Calculated properties

## trigonal Mg$_2$ScAlTe$_5$ (P3m1, trigonal)
DFT (r2SCAN) results
E$_f$: -1.0 eV/atom

## Y3Co2N3 (I4/mmm)
DFT (r2SCAN) results
E$_f$: -1.2 eV/atom

## monoclinic WCl$_4$ (C2/m, monoclinic)
r2SCAN+rVV10 results
E$_f$: -1.1 eV/atom
measured: formation enthalpy = -443 kJ/mol (298 K)

## tetragonal NiTa$_4$Te$_4$ (P4/m, tetragonal)
r2SCAN+rVV10 results
E$_f$: -0.4 eV/atom

## monoclinic FeNbO$_4$ (P2/c, monoclinic)
r2SCAN+rVV10 results
E$_f$: -2.4 eV/atom

## orthorhombic LiAgS (Cmc2$_1$, orthorhombic)
DFT (r2SCAN) results
E$_f$: -0.7 eV/atom

## orthorhombic Ra$_2$SnBr$_3$Cl$_3$ (Pnma, orthorhombic)
HSEsol results
E$_f$: -2.0 eV/atom

## monoclinic RbBe$_3$H$_7$ (C2, monoclinic)
DFT (r2SCAN) results
E$_f$: -0.2 eV/atom

## monoclinic Cr$_4$B$_6$O$_{15}$ (P2$_1$, monoclinic)
r2SCAN+U results
E$_f$: -2.5 eV/atom

## CaPd3Cu2As3 (Cmcm), no spin
r2SCAN+rVV10 results
E$_f$: -0.5 eV/atom

## orthorhombic SrCO$_3$ (Pnma, orthorhombic)
DFT (PBE) results
E$_f$: -2.3 eV/atom
measured: formation enthalpy = -1216 kJ/mol, or -2.5214 eV/atom (strontianite, 298.15 K)

## Cs2LaS2 (R-3m)
r2SCAN+rVV10 results
E$_f$: -1.7 eV/atom